Simulation summary

CoNiAgIr (Pmm2) was studied in hybrid DFT (HSE06), where its V/N equals 14.4 Å³/atom.